Simulation summary

InGaZnO₄ in the amorphous state, O atom (bonded to 1 In, 1 Ga and 1 Zn; 2.52 Å from the defect) at interstitial H (charge +1; as a hydroxyl; nearest metals Ga at 2.4 Å, Zn at 2.5 Å, Zn at 2.7 Å, Zn at 2.8 Å and Ga at 2.9 Å) | HSE06 on r²SCAN geometries (remark: such values missed their lab check; a learned potential made the glass; includes a lasting rearrangement of the glass) | ¹⁷O quadrupolar coupling constant C_Q 5.52 MHz